1. hydrogen-terminated Ge(111) surface, reaction GaCH3(g) + H* → GaH(CH3)* (insertion in a surface bond) at a surface Ge atom, 1.25 nm² supercell: HSE06-D3(BJ)//r²SCAN+rVV10 (remark: not checked against measurements) adsorption energy prior to reaction, negative for binding -0.49 eV, ΔE_rxn from the separated reactants to the product -1.55 eV
2. hydroxylated monoclinic HfO2(001), with 7.6 bridging OH per nm², reaction O-Zr(NMe2)3* + H2O → O-Zr(NMe2)2(OH)* + HNMe2 (co-reactant's ligand exchange; following O-H* + Zr(NMe2)4 → O-Zr(NMe2)3* + HNMe2; the grafted Zr is bonded to two O and one OH of the surface), 1.06 nm² cell: HSE06-D3(BJ)//r²SCAN+rVV10 (remark: not checked against measurements) adsorption energy prior to reaction (negative values indicate binding) -0.92 eV, overall reaction energy ΔE (isolated reactants → isolated products) -0.40 eV, ΔE_rxn (separated reactants → separated products, best site found) -0.92 eV, net energy change for adsorption plus surface reaction, starting from separated reactants and excluding product desorption -1.41 eV, energy of desorption of the volatile reaction product 1.01 eV
3. OH-terminated 4H-SiC(0001) with one OH per surface Si, reaction O-H* + Si2Cl6 → O-Si(SiCl3)Cl2* + HCl (first ligand exchange; SiCl3 = trichlorosilyl), cell area 0.98 nm²: r²SCAN+rVV10 (remark: not checked against measurements; on the hexagonally stacked one of this polytype's two terraces) adsorption energy prior to reaction (negative values indicate binding) -0.53 eV, overall reaction energy ΔE (isolated reactants → isolated products) -0.16 eV, ΔE_rxn (separated reactants → separated products, best site found) -0.29 eV, net energy change for adsorption plus surface reaction, starting from separated reactants and excluding product desorption -0.41 eV, energy of desorption of the volatile reaction product 0.25 eV
4. low-cristobalite SiO2(101) carrying 4.9 single (Q³) SiOH groups per 100 Å², reaction O-Ga(NMe2)2* + H2O → O-Ga(NMe2)(OH)* + HNMe2 (co-reactant's ligand exchange; following O-H* + Ga(NMe2)3 → O-Ga(NMe2)2* + HNMe2; the grafted Ga is bonded to one O and one OH of the surface), cell area 1.63 nm²: rev-vdW-DF2//r²SCAN+rVV10 (remark: not checked against measurements) adsorption energy prior to reaction (negative values indicate binding) -0.89 eV, overall reaction energy ΔE (isolated reactants → isolated products) -0.12 eV, ΔE_rxn (separated reactants → separated products, best site found) -0.19 eV, net energy change for adsorption plus surface reaction, starting from separated reactants and excluding product desorption -1.28 eV, energy of desorption of the volatile reaction product 1.16 eV